Simulation summary

monoanion [WO(OH)4(H2O)]⁻ in water solution, distorted octahedral, S = 1/2
functional: B3LYP-D4/C-PCM with no outer waters
W–O(oxido) bond length: 1.738 Å
W–OH distance: 2.002 Å
W–OH₂ distance: 2.674 Å